Calculated properties

Formula & Symmetry & Theory & Result \\
\hline
InPb$_{2}$I$_{5}$ & No. 140 & r2SCAN+rVV10 & mean net atomic charge of Pb from Bader analysis 1.02 e; mean net atomic charge of In from Bader analysis 0.70 e; mean net atomic charge of I from Bader analysis -0.55 e \\
ordered CaHg$_{0.75}$Cd$_{0.25}$ & No. 166 & r2SCAN & number of 5d electrons per mercury atom in filled states 10; occupied Hg 5d band center relative to the Fermi level -7.54 eV; number of 4d electrons per cadmium atom in filled states 10; occupied Cd 4d band center relative to the Fermi level -9.00 eV \\
GaCoTb & No. 62 & r2SCAN & magnitude of C$_{Q}$(Ga) 27.5 MHz; max. NQR freq. (Ga) 14.5 MHz \\
GaZn$_{4}$La$_{2}$Si$_{3}$ & No. 115 & r2SCAN & mean La Bader volume 22.1 Å³; mean Zn Bader volume 15.5 Å³; mean Ga Bader volume 18.4 Å³; mean Si Bader volume 21.3 Å³ \\
Ti2C & Pbcn & r2SCAN & reflectance dip wavelength 420 nm; reflectivity at the dip 41 % \\
α-LiUO2(AsO4) & P-1 & r2SCAN shifted to the HSE06 gap & energy at which direct absorption first reaches 1 per micrometre 4.71 eV; calculated excess of the optical onset over the energy gap 0.16 eV; energy at which direct absorption first reaches 10 per micrometre 5.03 eV; α$_{direct}$ at λ = 589 nm 0.00 per μm; η$_{max}$ of an ideal 0.5 μm thick solar cell (direct transitions only) 0.0 % \\
Nb$_{2}$GeB & No. 194 & r2SCAN & orbital-resolved DOS at E$_{F}$ for Nb 4d (eV⁻¹ per Nb atom) 0.77; orbital-resolved DOS at E$_{F}$ for Ge 4s (eV⁻¹ per Ge atom) 0.008; orbital-resolved DOS at E$_{F}$ for Ge 4p (eV⁻¹ per Ge atom) 0.28; orbital-resolved DOS at E$_{F}$ for B 2p (eV⁻¹ per B atom) 0.067 \\
NbTa$_{2}$Zr & No. 123 & r2SCAN & number of 4d electrons per zirconium atom in filled states 3.1; occupied Zr 4d band center relative to the Fermi level -1.51 eV; number of 5d electrons per tantalum atom in filled states 3.9; occupied Ta 5d band center relative to the Fermi level -1.63 eV; number of 4d electrons per niobium atom in filled states 4.4; occupied Nb 4d band center relative to the Fermi level -1.86 eV \\
TiTa2Cr & P4/mmm & r2SCAN & C$_{abs}$/V of a small sphere in water (400–700 nm) 12 μm²/μm³; C$_{abs}$/V of a small sphere in water (700–1350 nm) 5.7 μm²/μm³ \\
InRhPt$_{2}$ & No. 123 & r2SCAN & absorptive part of the interband relative permittivity at 3 eV 14; absorptive part of the interband relative permittivity at 5 eV 5.9 \\
C$_{13}$H$_{12}$BF$_{2}$N$_{3}$ & No. 2 & r2SCAN+rVV10 & VB1–VB2 splitting 0.03 eV \\
AcYRb$_{2}$Se$_{4}$ & No. 10 & r2SCAN+rVV10 & enthalpy of formation -2.04 eV/atom \\